compound & symmetry & system & theory & remark & substitutional energy [eV] \\
\hline
rhombohedral ordered InP$_{0.5}$Sb$_{0.5}$ & R3m, no. 160 & lead at the indium position (next to 1 P and 3 Sb), site fraction 1/14 & PET-MAD-S 1.6 (machine-learned potential) & - & 1.0 \\
orthorhombic WTaCN & Pmm2, no. 25 & boron at the carbon position, site fraction 1/8 & MACE-MPA-0 (machine-learned potential) & - & 0.3 \\
monoclinic Al$_3$GaPSb$_2$As & Pm, no. 6 & germanium at the antimony position (next to 4 Al), site fraction 1/8 & DFT-LDA & doubtful: it includes the strain energy of another functional's geometry & 0.8 \\
rock-salt lead monoselenide & Fm-3m, no. 225 & antimony at the lead position, site fraction 1/16 & PET-OMat-S (machine-learned potential) & - & 1.0 \\
ordered Sb$_2$Se$_{1.5}$Te$_{1.5}$ & - & chlorine at the tellurium position (site 3 of 3) in a sheet, site fraction 1/6 & PBEsol+D3 & doubtful: it includes the strain energy of another functional's geometry & -0.4 \\
monoclinic TiSiC$_2$ & Cm, no. 8 & nitrogen at the carbon position (site 3 of 10), site fraction 1/20 & PET-OMat-S (machine-learned potential) & - & -3.1 \\
GeSb2Te4 & R-3m & Sn substituting for Sb, 1 in 8 & AM05 & doubtful: it includes the strain energy of another functional's geometry & -0.3 \\
cubic Ni$_2$MnMg$_3$ & Fd-3m, no. 227 & zinc at the manganese position, site fraction 1/4 & GGA-PBEsol & - & -0.4 \\
trigonal ordered Si$_{0.5}$Ge$_{0.25}$Sn$_{0.25}$ & P3m1, no. 156 & antimony at the tin position (site 2 of 2), site fraction 1/8 & PET-OMAD-S (machine-learned potential) & - & 0.3 \\
tetragonal Lu$_2$MgS$_4$ & I4$_1$/amd, no. 141 & cadmium at the magnesium position, site fraction 1/4 & GGA-PBE & doubtful: it includes the strain energy of another functional's geometry & 1.6 \\
trigonal ordered Mg$_{0.5}$Zn$_{0.5}$Se & P3m1, no. 156 & gallium at the zinc position, site fraction 1/9 & MACE-MPA-0 (machine-learned potential) & - & 0.6 \\
triclinic Sn$_5$Ge & P1, no. 1 & antimony at the tin position (site 8 of 10), site fraction 1/20 & GGA-PBE & doubtful: it includes the strain energy of another functional's geometry & 0.1 \\